DFT results

inward C diffusion at the FM Co(0001) surface, 2.1 × 10¹⁴ C atoms/cm², migration from the most favorable site no deeper than 2.15 Å to the most favorable one 2.15–4.3 Å deep by rev-vdW-DF2 + harmonic transition-state theory (remark: this method missed its lab check; a lower route may have been missed) => log10 of the rate constant in s⁻¹ (200 °C) -6.2, log10 of the rate constant in s⁻¹ (300 °C) -2.8, log10 of the rate constant in s⁻¹ (400 °C) -0.5
gaseous SnCpMe2, name: (cyclopentadienyl)dimethyltin by ωB97M-V//ωB97X-D3(BJ) (remark: not checked against measurements) => adiabatic electron affinity 2.10 eV